- YAlSe3 (space group Cmc21): r2SCAN+rVV10 F_vib(50 K) 31 meV atom⁻¹, F_vib(100 K) 26 meV atom⁻¹, F_vib(200 K) 6 meV atom⁻¹, F_vib(298 K) -26 meV atom⁻¹, F_vib(600 K) -165 meV atom⁻¹, F_vib(1000 K) -409 meV atom⁻¹